Computed values

| formula | space group | case | theory | energy of formation [eV] |
|---|---|---|---|---|
| Mg$_2$HgTe$_3$ | Cc | V$_\text{Mg}$[0] center, under magnesium-rich conditions | r2SCAN meta-GGA | 3.67 |
| CsDyCdSe3 | Cmcm | neutral Se vacancy, Se-rich | HSE06 hybrid DFT | 2.75 |
| Li$_4$OBr$_2$ | I4/mmm | V$_\text{Li}$[0] center, under lithium-rich conditions | r2SCAN meta-GGA | 3.88 |
| KMo$_3$Se$_3$ | P6$_3$/m | V$_\text{Se}$[0] center, under selenium-rich conditions | r2SCAN meta-GGA | 3.33 |
| FePdSb6 | C2/m | neutral Fe vacancy, Fe-rich | r2SCAN meta-GGA | 1.75 |
| La3SmFe4O12 | Pm, monoclinic | neutral vacant O site, in the oxygen-rich limit | r²SCAN+U | 4.79 |
| Pb$_2$ZrS$_4$ | Pbam | V$_\text{S}$[0] center, under sulfur-rich conditions | r²SCAN+rVV10 | 2.79 |
| HgCd2S3 | Cc | neutral S vacancy, S-rich | r²SCAN+rVV10 | 1.94 |
| LiBiSi$_2$O$_6$ | C2/c | V$_\text{Si}$[0] center, under silicon-rich conditions | r2SCAN meta-GGA | 11.39 |
| Mg3ZnO4 | Cm | neutral O vacancy, O-rich | r2SCAN meta-GGA | 5.21 |
| Ca$_3$Pt$_4$Cd$_8$ | Fm$\bar{3}$m | V$_\text{Ca}$[0] center, under calcium-rich conditions | r2SCAN meta-GGA | 1.97 |
| antiperovskite Ca3BiN | Pm-3m | neutral N vacancy, N-rich | r2SCAN meta-GGA | 3.16 |